Computed values

| Formula | Space group | Case | Functional | Remark | Result |
|---|---|---|---|---|---|
| ZrP | Fm-3m | - | rSCAN | - | E_form -1.53 eV per atom |
| SnSc2 | I4/mmm | - | PET-OMat-S (machine-learned potential) | doubtful: it relaxed to a cell whose proportions differ from the given one's by over 8%; without LO-TO splitting | highest phonon wavenumber at q = 0 (without LO–TO splitting) 221 cm-1 |
| BaCsCO3F | P-6m2 | - | r²SCAN | without LO-TO splitting | highest phonon wavenumber at q = 0 (without LO–TO splitting) 1418 cm-1 |
| WSiC2 | Pmn21 | - | LAK | doubtful: it includes the strain energy of another functional's geometry | E_form 0.35 eV per atom |
| Ta2WNi | P4/mmm | - | r²SCAN | - | density ρ 16.07 g/cc; average nearest-neighbor distance 2.720 angstrom; lattice constant a 3.216 angstrom; unit-cell edge length c 6.040 angstrom; mean bond length between the Ta site and its 14 nearest neighbours 2.910 angstrom |
| SnSc2PbO6 | R3 | - | HSE06 | - | Debye characteristic temperature from elastic data 444.5 K |
| SnPbSSe | Pmm2 | - | optB88-vdW | - | E_form -0.66 eV per atom |
| In2TiY2 | Immm | - | HSE06 | doubtful: it includes the strain energy of another functional's geometry | E_form -0.41 eV per atom |
| MgAl2Te4 | I-4 | - | N12 | - | Debye characteristic temperature from elastic data 198.0 K |
| Cs3Au2Cl | Immm | - | vdW-DF3-opt1 | without LO-TO splitting | highest phonon wavenumber at q = 0 (without LO–TO splitting) 119 cm-1 |
| VAu | P4/nmm | on the lattice of TiAu | AM05 | - | magnetic moment per atom 0.34 Bohr magnetons per atom |
| CuAl2-type In2Cu | - | - | LDA | - | atomic volume 18.6 A^3/atom |
| Ba2RuGaO6 | Fm-3m | - | HSE06 | not the ground state | E_form -2.05 eV per atom |
| Al4GaSb3As2 | R3m | - | LDA | - | calculated band gap 0.00 eV |
| Mg2Zn | I4/mcm | - | LDA | - | atomic volume 18.6 A^3/atom |
| Be2Sn2BiSb3 | C2 | - | MACE-MPA-0 (machine-learned potential) | - | K0 55 GPa |
| Sn3Ge2Si | Imm2 | - | GFN1-xTB (tight binding) | - | lowest Γ-point phonon frequency excluding acoustic modes (imaginary reported as negative) 37.05 cm-1 |
| ZrSrSi2O7 | C2 | (001) plane strained biaxially by +2% | PBEsol | - | lowest Γ-point phonon frequency excluding acoustic modes (imaginary reported as negative) 43.64 cm-1; mean clamped-ion dielectric constant 3.437; mean long-wavelength refractive index 1.854 |
| Ni2LuGe2 | Fmmm | - | PBEsol | - | density of states within about 0.4 eV of the Fermi energy 0.647 states/eV per atom; Γ-point frequency of the computational cell's topmost phonon branch 289.0 cm-1 |
| NbTiSi2 | Pmc21 | - | PBEsol | - | electron-phonon resistivity at 300 K 32.9 μΩ cm |
| IrCa2Si | Amm2 | - | r²SCAN | - | density of states within about 0.2 eV of the Fermi energy 0.437 states/eV per atom; average Fermi velocity 4.522 10⁵ m/s; direction-averaged Drude plasma frequency 3.777 eV; (ρλ)_avg over directions 20.58 10⁻¹⁶ Ω m² |
| GaPt2Lu2 | C2/m | - | MACE-MPA-0 (machine-learned potential) | - | atomic volume 19.9 A^3/atom |
| Pt7Hf | Fm-3m | - | PBEsol | without LO-TO splitting | highest phonon wavenumber at q = 0 (without LO–TO splitting) 193 cm-1 |
| Ta2Pd | P4/nmm | +2.25% shear strain between [001] and [100] | PET-OMAD-S (machine-learned potential) | - | total energy per atom referenced to zero strain 2.162 meV/atom; tangential stress 1.828 GPa |